Calculated properties

| Compound | Symmetry | System | Theory | Result |
|---|---|---|---|---|
| LaPd3Si | P4/nmm, no. 129 | (201) surface plane | DFT-r2SCAN | WF 4.06 eV |
| LiBaSrMg2AlN4 | P2_1/m, no. 11 | - | DFT-HSE06 | calculated VBM–CBM gap 2.57 eV |
| MgTa2C | P-3m1, no. 164 | (0001) surface plane | DFT-r2SCAN | WF 4.00 eV |
| Gd8Si4O19 | P1, no. 1 | - | DFT-r2SCAN | G 54 GPa; modulus of elasticity in tension 141 GPa |